Compound	Symmetry	Case	Theory	Remark	Result
Pt2Se6Zr	C2/m	-	r2SCAN+D3(BJ)	-	ΔE_f -0.8 eV/atom
Mg2Hg2ZnSe5	R3m	-	PET-OMat-S (machine-learned potential)	-	G_H 16.60 GPa; Young's modulus E in the Hill approximation 44.33 GPa; stiffness matrix element C11 70.79 GPa; stiffness matrix element C12 32.90 GPa; stiffness matrix element C13 29.87 GPa; stiffness matrix element C33 76.80 GPa
AsI6InLi2	R-3	-	HSE06	-	electron band mass 0.48 m0
CdSnAs2	Ama2	-1.5% biaxial strain in the (001) plane	PBEsol	-	average volume per atom 28 Å³ per atom
MAX-phase CGaV2	-	+1% (0001) biaxial strain	r2SCAN+D3(BJ)-ATM+SOC	-	average DOS within approximately ±0.2 eV of the Fermi level 0.557 states/eV per atom; elastic strain energy 2.311 meV/atom; average in-plane stress (tensile positive) 3.220 GPa
Cr5Ga2Ti	P-4m2	uniaxial strain ε = -1.5% along [100]	PET-OMat-S (machine-learned potential)	-	elastic strain energy 2.287 meV/atom; uniaxial stress (tension positive) -3.904 GPa
Dy2O3	P-3m1	lattice parameters set to Pm2O3 values	r2SCAN	-	largest single-site spin moment (m_max) 4.829 μ_B
B4P3Bi	I-42m	-	SOGGA11	without LO-TO splitting	top zone-centre optical mode 775 cm^-1
Mg2AlBiO6	R3	+1.6% biaxial strain in the (0001) plane	r2SCAN	doubtful	hole conductivity effective mass (directional harmonic mean) 2.159 m0
Au6CoMnPt	Cm	-	SevenNet-0 (machine-learned potential)	-	G_H 19.69 GPa; Young's modulus E in the Hill approximation 56.53 GPa; ν (Hill average) 0.436; v_L (polycrystal) 3.245 km/s; transverse wave speed c_T in a polycrystalline solid 1.095 km/s; Debye temperature derived from elastic moduli 144.9 K
Fe2Ir3	C2/m	UUD spin structure	WC	-	total magnetic moment per atom 0.2 μB per atom
GeNi4Si3Zr3	Imm2	-3% biaxial strain parallel to (001), zero out-of-plane strain	r2SCAN	-	average distance from each atom to its closest neighbor 2.399 Å; smallest first-neighbour distance of germanium 2.341 Å; maximum distance from Ge to its first-shell neighbors 2.757 Å